Simulation summary

[evGW0@r2SCAN] orthorhombic ordered Hf0.75Ti0.25O2 (space group Cmmm, #65): calculated Eg = 3.6 eV
[HSE06] monoclinic Ni2PdHfSi4 (space group Pm, #6), uniaxially strained by +2.4% along [001]: calculated Eg = 0.0 eV
[N12] trigonal Ga5InP2Sb4 (space group P3m1, #156), same cell size and shape as InGa5P2As4: calculated Eg = 0.0 eV
[HSE06] orthorhombic NbZr2ScC4 (space group Cmmm, #65): calculated Eg = 0.0 eV